Computed values

| formula | symmetry | functional | average nearest-neighbor distance around Co (CN = 10) [Å] |
|---|---|---|---|
| PdCo5NiAgIn4 | No. 25 | PBE | 2.623 |
| CoNi3Ge2Si2 | No. 6 | PBE | 2.517 |